DFT results

At the DFT (PBEsol) level, In2S3 (Imm2) (-1% uniaxial strain along [100]) shows a min. optical phonon freq. at Γ (imag. as negative) of 36.98 1/cm.
According to DFT-LDA, SrSnSO6 (P312, No. 149) has a direction-averaged optical dielectric constant of 3.456, an orientationally averaged refractive index in the long-wavelength limit of 1.859 and a birefringence n_∥ − n_⊥ relative to the optic axis of -0.168.
According to PET-OMat-S (machine-learned potential), BaNi3 (R-3m) has a bulk elastic modulus of 67 GPa.
At the mBEEF level, HgHf2Ti (P4/mmm, No. 123) (in the MgHf2Ti lattice) shows a Fermi-surface average of v_F of 2.544 10⁵ m/s.
According to DFT (PBEsol), Sr2SnBi2 (Cmc21, No. 36) (remark: without LO-TO splitting) has a highest optical phonon frequency at Γ of 140 1/cm.
At the DFT (PBEsol) level, Ti4AgAl5 (P4/mmm, No. 123) shows a calculated electronic band gap of 0.0 eV.
According to DFT (PBEsol), CoGa2 (P4/mmm, No. 123) (-2% (110) biaxial strain) has a volume per atom of 14 Å³/atom.
According to HSE06+D3(BJ), NbSn3S8 (P-3m1, No. 164) has a volume per atom of 21 Å³/atom.